We ran r2SCAN molecular dynamics on one impact of a neutral 50 eV Ar atom on single-silanol α-cristobalite SiO₂(101) (4.9 nm⁻²) dosed with 2.5 nm⁻² HCl (incident along the normal, on a line that passes 1.64 Å from O 0.3 Å below the top and 1.97 Å from H at the top, slab at 0 K) (remark: one trajectory, not a mean) and found that its largest recoil energy imparted to any one chlorine atom of the target is 0.46 eV and its largest recoil energy imparted to any one hydrogen atom of the target is 0.94 eV.